DFT results

According to r²SCAN-D4//ωB97X-D3(BJ), the reactant-side complex (gas-phase ligand exchange, WCl5 + Ga(CH3)3 → W(CH3)Cl4 + Ga(CH3)2Cl) (multiplicity = 2) (remark: not checked against measurements; strong spin-orbit coupling is left out) has a relative enthalpy at 298 K (vs. separated reactants) of -25.1 kJ/mol. At the r²SCAN-D4//ωB97X-D3(BJ) level, the pre-reactive complex for the protonolysis reaction Sn(OH)3Cl + H2O → Sn(OH)4 + HCl in the gas phase (spin singlet) (remark: not checked against measurements) shows a relative enthalpy at 298 K (vs. separated reactants) of -55.7 kJ/mol. According to ωB97M-V//ωB97X-D3(BJ), the product complex of the gas-phase silylation Co(acac)2 + SiH2Cl2 → Co(SiHCl2)(acac) + Hacac (quartet; Hacac: acetylacetone (enol), acac: acetylacetonate) (remark: not checked against measurements) has a relative enthalpy at 298 K (vs. separated reactants) of 57.7 kJ/mol. According to PW6B95-D3(BJ)//ωB97X-D3(BJ), the reactant complex of the gas-phase protolysis ScCp2Cl + CH3OH → Sc(CH3O)Cp2 + HCl (spin singlet) (remark: not checked against measurements) has a relative enthalpy at 298 K (vs. separated reactants) of -77.9 kJ/mol. According to r²SCAN-D4//ωB97X-D3(BJ), an intermediate of the gas-phase oxidative addition Ru(cod)(CO)2 + HCl → RuH(cod)Cl(CO)2 (singlet, with both the old and the new bonds; cod: 1,5-cyclooctadiene) (remark: not checked against measurements) has a relative enthalpy at 298 K (vs. separated reactants) of -28.1 kJ/mol. According to PW6B95-D3(BJ)//ωB97X-D3(BJ), an intermediate of the gas-phase ligand exchange V(N(CH3)2)4 + AlH3 → VH(N(CH3)2)3 + AlH2(N(CH3)2) (multiplicity 2, with the old bond retained and the new bond formed) (remark: not checked against measurements) has a relative enthalpy at 298 K (vs. separated reactants) of -146.4 kJ/mol.